{"formula": "Sn2GeS4", "sg": "Cm", "xc": "r²SCAN+rVV10 shifted to the HSE06 gap", "computed energy difference ΔE (absorption onset minus band gap) [eV]": 0.71, "optical absorption edge at 10 μm⁻¹ (direct transitions only) [eV]": 2.19, "α_dir(589 nm) [per μm]": 6.6, "ideal solar cell efficiency for a 0.5 μm thick absorber with direct absorption only [%]": 15.6}
{"formula": "SrZnOS", "sg": "Cmc21", "xc": "DFT (r2SCAN)", "energy above the hull (EAH) [meV per atom]": 9, "cohesive energy [eV/atom]": 4.31, "volumetric mass density [g/cm^3]": 4.28}